[LDA] ordered Zr₀.₅Ti₀.₅Se₂ (space group P2/m), substitutional germanium impurity at the selenium site (next to 2 Ti and 1 Zr), 1/16 substitution: substitution energy = 2.66 eV
[r²SCAN] As1 Nb3 Te3 (space group P6₃/m), substitutional selenium impurity at the tellurium site, 1/18 substitution: lattice constant a = 10.45 Å, lattice constant c = 3.580 Å, mean distance from the doped site to its 4 nearest neighbours = 2.676 Å, change in volume per atom = -0.626 %
[HSE06] SnAt2 (space group P63mc), sheet, 2 layers: mean electron effective mass = 0.18 electron masses
[HISS+SOC] (11-20)-oriented Cu2 Ga2 Mg1 Sc1 surface (space group P-3m1), 8.5 Å thin film: work function = 4.23 eV
[HSE06] Nb1 W3 (space group P4₂/mmc), neutral tungsten antisite on the niobium site, 32-site supercell: density of states within about 0.4 eV of the Fermi level = 0.507 states/eV per atom
[HSE06] (11-20)-oriented Cd1 In1 Sb1 Se1 surface (space group R3m), 9.0 Å thin film: mean distance to the nearest neighbour = 2.675 Å, distance between the film's outermost nuclei = 7.738 Å, shortest distance between two atoms = 2.598 Å
[r²SCAN] Cu1 Ge4 La2 Ni1 Ru2 (space group C222): density = 8.089 g/cm³, mean distance to the nearest neighbour = 2.580 Å, lattice constant a = 5.836 Å, lattice constant b = 10.76 Å, lattice constant c = 5.838 Å, mean distance from Ni to its 4 nearest neighbours = 2.409 Å
[PBEsol] Cs2 Ni1 Rh2 S4, thin (110)-oriented layer, thickness ≈ 8 Å, indices referred to the ordered cell, Se substituted for the outermost S: mean distance to the nearest neighbour = 2.509 Å, height between the outermost atoms = 6.609 Å, distance from a replaced site to the nearest atom of the rest of the film = 2.304 Å
[PET-OMat-S (machine-learned potential)] Ag1 Sc4 Zn1 (space group P4/mmm): volume = 21.6 Å³ per atom
[HSE06] ordered Cd₀.₆Zn₀.₄S (space group C2): shortest distance between two atoms = 2.352 Å
[r²SCAN] (11-20)-oriented Co1 Fe1 Mn1 Ni1 surface (space group P3m1), 3.7 Å thin film: net magnetic moment = 2.47 μB per atom
[r²SCAN] Sc2IrAg (space group Fm-3m), (110) surface, 9.3 Å film: mean distance to the nearest neighbour = 2.756 Å, distance between the film's outermost nuclei = 7.051 Å, shortest distance between two atoms = 2.616 Å
[PBEsol] (001)-oriented As1 Cr1 Se1 surface (space group P2₁3), 6.0 Å thin film: work function = 4.68 eV
[N12] TaPt (space group Cmcm), (110) surface, 8.1 Å film: work function = 3.92 eV
[MS0] D019 WIr₃: density of states within about 0.4 eV of the Fermi level = 0.521 states/eV per atom
[PET-MAD-S 1.6 (machine-learned potential)] ordered Mg₀.₅Zn₀.₅TlF₃ (space group P4/mmm): bulk modulus = 79 GPa